DFT results

Calculations on YPdSn (P-62m, hexagonal) with r²SCAN yield a Re εr at 633 nm wavelength of 4.1 and an Im(ε) at 633 nm of 13.
Calculations on ThNi2 (P6/mmm, hexagonal) with r²SCAN yield a Re εr at 633 nm wavelength of -4.1 and an Im(ε) at 633 nm of 26.
With r²SCAN, we obtain for Ni5AlSb (P4/mmm, tetragonal) a Re εr at 633 nm wavelength of -13 and an Im(ε) at 633 nm of 21.
Calculations on Ag2Ga3 (C2/c, monoclinic) with r²SCAN yield a Re εr at 633 nm wavelength of -24 and an Im(ε) at 633 nm of 27.
With r²SCAN, we obtain for SrCaSbF2 (I4mm, tetragonal) a Re εr at 633 nm wavelength of -0.81 and an Im(ε) at 633 nm of 0.31.
Calculations on TaNb14In (P4/mmm) with r²SCAN yield a Re εr at 633 nm wavelength of -12 and an Im(ε) at 633 nm of 23.
Calculations on VCr2Ru (F-43m) with r²SCAN yield a Re εr at 633 nm wavelength of 5.8 and an Im(ε) at 633 nm of 39.
Calculations on SnSbO4 (I41md, tetragonal) with r²SCAN yield a Re εr at 633 nm wavelength of 4.4 and an Im(ε) at 633 nm of 5.5.